crystal & system & method & remark & result \\
\hline
a free-standing (-101) film of 8 cation layers cut from monoclinic (P21/c) Hf0.5Zr0.5O2 & Hf and Zr in alternate planes, with 2 H2O taken up on each face per 35 Å² cell & LDA on r²SCAN+rVV10 geometries & not checked against measurements; sensitive to the arrangement of H & absolute value of the vacuum-level discontinuity across the film 0.00 eV \\
a free-standing (010) film of 6 cation layers cut from antipolar orthorhombic (Pbca) ZrO2 & indexed on a 10.1 × 5.3 × 5.1 Å cell, with 5 H2O taken up on each face per 51 Å² cell & r²SCAN on r²SCAN+rVV10 geometries & not checked against measurements; some molecules are loosely bound and turn easily; sensitive to the arrangement of H & absolute value of the vacuum-level discontinuity across the film 0.01 eV \\
free-standing HfO₂ slab (parent phase: monoclinic P21/c, orientation: (110), cation layers: 8) & adsorbate density 1 HCl/38 Å² on each face & r²SCAN on r²SCAN+rVV10 geometries & not checked against measurements; sensitive to the arrangement of H & absolute value of the vacuum-level discontinuity across the film 0.00 eV \\
free-standing (112)-oriented anatase TiO₂ film (I41/amd, 6 cation layers thick) & adsorbate density 3 HF/29 Å² on each face & HSE06 on r²SCAN+rVV10 geometries & not checked against measurements; some molecules are loosely bound and turn easily; sensitive to the arrangement of H & absolute value of the vacuum-level discontinuity across the film 0.01 eV; change in ionization potential relative to the bare film (from the bulk VBM, averaged over both surfaces) 0.02 eV \\